Calculated properties

## HfZrS4 [No. 10]
DFT-LDA results
remark: doubtful: it includes the strain energy of another functional's geometry
heat of formation: -1.69 eV atom⁻¹

## Ca2PbSnO6 [No. 12]
PBE+D3(BJ) results
heat of formation: -2.02 eV atom⁻¹

## TiMoN [No. 74]
DFT (PBEsol) results
heat of formation: -0.99 eV atom⁻¹

## Si6CSnGe4 [No. 8]
DFT (PBEsol) results
remark: doubtful: it includes the strain energy of another functional's geometry
heat of formation: 0.21 eV atom⁻¹